{"formula": "trigonal MgSnN2 (magnesium tin nitride)", "sg": "P3m1", "case": "in the MgGeN2 lattice", "xc": "PBE", "mean distance to the nearest neighbour [Å]": 1.972, "mean distance from the Sn site to its first shell of neighbours [Å]": 1.953}
{"formula": "hexagonal Cs1 Cu1 I3", "sg": "P63/mmc", "case": "in the CsMnI3 lattice", "xc": "PBE", "mean distance to the nearest neighbour [Å]": 3.110, "mean distance from the Cu site to its 6 nearest neighbours [Å]": 2.839}
{"formula": "orthorhombic Cu2 Mo2 Ni1 Ru3", "sg": "C222", "case": "in the Ru3Co2NiCu2 lattice", "xc": "PBEsol", "mean distance to the nearest neighbour [Å]": 2.524, "mean distance from the Mo site to its 12 nearest neighbours [Å]": 2.552}
{"formula": "trigonal LaYO3 (lanthanum yttriate)", "sg": "P3m1", "case": "(0001)-plane biaxial strain: +2.4%, cell clamped out of plane", "xc": "PBE", "mean distance to the nearest neighbour [Å]": 2.350, "shortest distance from Y to its first shell of neighbours [Å]": 2.214, "longest distance from Y to its first shell of neighbours [Å]": 2.289}
{"formula": "rhombohedral Ga1 In2 O6 Sc1", "sg": "R3", "case": "[11-20], [0001] shear strain component = +1.8%", "xc": "PBEsol", "mean distance to the nearest neighbour [Å]": 2.029, "shortest distance from Ga to its first shell of neighbours [Å]": 1.962, "longest distance from Ga to its first shell of neighbours [Å]": 2.112}
{"formula": "trigonal Ga1 In1 S2", "sg": "P-3m1", "case": "in the InGaSe2 lattice", "xc": "PBE+D3(BJ)", "mean distance to the nearest neighbour [Å]": 2.494, "mean distance from the S site to its 3 nearest neighbours [Å]": 2.494}
{"formula": "trigonal N1 Ti1 W1", "sg": "P31m", "case": "(0001)-plane biaxial strain: +2.4%, cell clamped out of plane", "xc": "PBE", "mean distance to the nearest neighbour [Å]": 2.112, "shortest distance from W to its first shell of neighbours [Å]": 2.097, "longest distance from W to its first shell of neighbours [Å]": 2.141}
{"formula": "trigonal S2 Se2 Sn1 Zr1", "sg": "P3m1", "case": "in the TiSnS2Se2 lattice", "xc": "PBE+D3(BJ)", "mean distance to the nearest neighbour [Å]": 2.585, "mean distance from the Zr site to its 6 nearest neighbours [Å]": 2.599}
{"formula": "CrTe2 (chromium ditelluride)", "case": "freestanding sheet, +4% in-plane uniaxial strain perpendicular to the shortest lattice vector, other dimensions fixed", "xc": "PBEsol", "mean distance to the nearest neighbour [Å]": 2.675, "height between the outermost atoms [Å]": 3.238, "shortest distance from Cr to its first shell of neighbours [Å]": 2.675, "longest distance from Cr to its first shell of neighbours [Å]": 2.697}
{"formula": "hexagonal WS2 (tungsten(IV) sulfide)", "sg": "P63/mmc", "case": "ε = +2.4% along [11-20], all other strain components zero", "xc": "PBE+D3(BJ)", "mean distance to the nearest neighbour [Å]": 2.405, "shortest distance from W to its first shell of neighbours [Å]": 2.405, "longest distance from W to its first shell of neighbours [Å]": 2.421}
{"formula": "Mo1 Re1 Se4", "case": "freestanding sheet, -0.75% equibiaxial in-plane strain", "xc": "PBEsol", "mean distance to the nearest neighbour [Å]": 2.503, "height between the outermost atoms [Å]": 3.609, "shortest distance from Se to its first shell of neighbours [Å]": 2.486, "longest distance from Se to its first shell of neighbours [Å]": 2.572}
{"formula": "Hf3 S2 Se2 Te2", "case": "freestanding sheet, +1% equibiaxial in-plane strain", "xc": "PBEsol", "mean distance to the nearest neighbour [Å]": 2.617, "height between the outermost atoms [Å]": 3.821, "shortest distance from Te to its first shell of neighbours [Å]": 2.869, "longest distance from Te to its first shell of neighbours [Å]": 2.891}
{"formula": "trigonal N4 Ru3 Ta1", "sg": "P-3m1", "case": "in the TaMo3N4 lattice", "xc": "PBE", "mean distance to the nearest neighbour [Å]": 2.091, "mean distance from the Ru site to its 6 nearest neighbours [Å]": 2.243}
{"formula": "trigonal Hf1 S6 Sn2", "sg": "P-3m1", "case": "(0001)-plane biaxial strain: -3%, cell clamped out of plane", "xc": "r2SCAN+D3(BJ)", "mean distance to the nearest neighbour [Å]": 2.527, "shortest distance from Hf to its first shell of neighbours [Å]": 2.514, "longest distance from Hf to its first shell of neighbours [Å]": 2.514}
{"formula": "monoclinic Ge2 Pb2 Se3 Te3", "sg": "Cm", "case": "in the Pb2Si2Se3Te3 lattice", "xc": "rVV10", "mean distance to the nearest neighbour [Å]": 2.746, "mean distance from the Ge site to its 5 nearest neighbours [Å]": 2.730}
{"formula": "1T-vanadium(IV) sulfide", "case": "in the TaS2 lattice", "xc": "PBE+D3(BJ)", "mean distance to the nearest neighbour [Å]": 2.380, "mean distance from the V site to its 6 nearest neighbours [Å]": 2.380}
{"formula": "NbV", "sg": "Cmmm", "case": "+2.4% biaxial strain in the (010) plane, other dimensions held", "xc": "PBE", "mean distance to the nearest neighbour [Å]": 2.736, "shortest distance from Nb to its first shell of neighbours [Å]": 2.736, "longest distance from Nb to its first shell of neighbours [Å]": 3.286}
{"formula": "monoclinic Cu3 Ni2", "sg": "C2/m", "case": "(001)-plane biaxial strain: -4.5%, cell clamped out of plane", "xc": "r2SCAN", "mean distance to the nearest neighbour [Å]": 2.384, "shortest distance from Cu to its first shell of neighbours [Å]": 2.387, "longest distance from Cu to its first shell of neighbours [Å]": 2.502}
{"formula": "trigonal Ge2 Pt1 S4 Se2", "sg": "P-3m1", "case": "in the Sn2PtS4Se2 lattice", "xc": "rev-vdW-DF2", "mean distance to the nearest neighbour [Å]": 2.519, "mean distance from the Ge site to its 6 nearest neighbours [Å]": 2.572}
{"formula": "orthorhombic Ca1 Ge2 Si2 Zr1", "sg": "Imm2", "case": "in the BaZrGe2Si2 lattice", "xc": "PBE", "mean distance to the nearest neighbour [Å]": 2.663, "mean distance from the Ca site to its 16 nearest neighbours [Å]": 3.566}
{"formula": "monoclinic Cd4 Hg1 Mg3 Se8", "sg": "Pm", "case": "(010)-plane biaxial strain: +2%, cell clamped out of plane", "xc": "LDA", "mean distance to the nearest neighbour [Å]": 2.601, "shortest distance from Se to its first shell of neighbours [Å]": 2.580, "longest distance from Se to its first shell of neighbours [Å]": 2.658}
{"formula": "tetragonal Mg1 O4 Pb3", "sg": "I4mm", "case": "(001)-plane biaxial strain: +2.25%, cell clamped out of plane", "xc": "rev-vdW-DF2", "mean distance to the nearest neighbour [Å]": 2.160, "shortest distance from Pb to its first shell of neighbours [Å]": 2.363, "longest distance from Pb to its first shell of neighbours [Å]": 2.380}
{"formula": "tetragonal VO2 (vanadium(IV) oxide)", "sg": "P42/mnm", "case": "in the NbO2 lattice", "xc": "PBEsol", "remark": "doubtful", "mean distance to the nearest neighbour [Å]": 1.931}
{"formula": "trigonal Mo7 Rh3", "sg": "P3m1", "case": "in the Ru7Rh3 lattice", "xc": "PBEsol", "mean distance to the nearest neighbour [Å]": 2.597, "mean distance from the Mo site to its 12 nearest neighbours [Å]": 2.679}
{"formula": "orthorhombic Fe1 Pd1 Pt2", "sg": "Pmmm", "case": "[010], [100] shear strain component = +2.25%", "xc": "PBEsol", "mean distance to the nearest neighbour [Å]": 2.677, "shortest distance from Pt to its first shell of neighbours [Å]": 2.677, "longest distance from Pt to its first shell of neighbours [Å]": 2.738}
{"formula": "tetragonal LaCuOTe (lanthanum copper oxytelluride)", "sg": "P4/nmm", "case": "[110], [001] shear strain component = +2.25%", "xc": "PBE", "mean distance to the nearest neighbour [Å]": 2.532, "shortest distance from Cu to its first shell of neighbours [Å]": 2.659, "longest distance from Cu to its first shell of neighbours [Å]": 3.180}
{"formula": "monoclinic C1 Ge3 O8", "sg": "C2", "case": "in the Si3CO8 lattice", "xc": "PBEsol", "mean distance to the nearest neighbour [Å]": 1.601, "mean distance from the Ge site to its 4 nearest neighbours [Å]": 1.760}
{"formula": "Ag2Cu3Al5", "sg": "C2/m", "case": "+2.25% shear strain between [001] and [010]", "xc": "PBEsol", "mean distance to the nearest neighbour [Å]": 2.480, "shortest distance from Ag to its first shell of neighbours [Å]": 2.657, "longest distance from Ag to its first shell of neighbours [Å]": 2.782}
{"formula": "tetragonal Ir1 K1 La1 O4", "sg": "I4mm", "case": "(110)-plane biaxial strain: +1.5%, cell clamped out of plane", "xc": "PBEsol", "mean distance to the nearest neighbour [Å]": 2.130, "shortest distance from Ir to its first shell of neighbours [Å]": 1.989, "longest distance from Ir to its first shell of neighbours [Å]": 2.079}
{"formula": "ZnHgTe2", "sg": "R3m", "case": "+2% biaxial strain in the (0001) plane, other dimensions held", "xc": "PBE", "mean distance to the nearest neighbour [Å]": 2.754, "shortest distance from Te to its first shell of neighbours [Å]": 2.684, "longest distance from Te to its first shell of neighbours [Å]": 2.877}
{"formula": "In1 Sb1 Se1 Te2", "case": "freestanding sheet", "xc": "PBE", "mean distance to the nearest neighbour [Å]": 2.885, "height between the outermost atoms [Å]": 6.936, "lattice constant a [Å]": 4.195, "lattice constant b [Å]": 7.352, "mean distance from the In site to its 6 nearest neighbours [Å]": 2.930}
{"formula": "cubic As4 Ga3 In1", "sg": "P-43m", "case": "(001)-plane biaxial strain: +2.4%, cell clamped out of plane", "xc": "PBEsol", "mean distance to the nearest neighbour [Å]": 2.522, "shortest distance from As to its first shell of neighbours [Å]": 2.506, "longest distance from As to its first shell of neighbours [Å]": 2.630}